formula, system, functional, remark, energy of the activated complex relative to the reactant in the gas phase [eV]
IrF₆* → IrF₅* + F* on Ir(211) already carrying 7.3 × 10¹⁴ O adatoms/cm², in-plane cell area 1.09 nm², RPBE//rev-vdW-DF2, "the layer rearranges into a higher form than its reference, and a lower one may exist; any barrier to entering the layer is left out", 1.05
HCHO(ads) → HCO(ads) + H(ads) on Me-amd-precovered (2.5 nm⁻²) Rh(111), "1.57 nm² cell, Me-amd: N,N'-dimethylacetamidinate", r²SCAN+rVV10//rev-vdW-DF2, the same calculation in rev-vdW-DF2 missed its lab check on clean surfaces' barriers; any barrier to entering the layer is left out; the slab's lower magnetic state isn't used, -1.40